Computed values

compound  space group  functional  bulk elastic modulus [GPa]
Cu2Se3S  P2_1  r2SCAN  75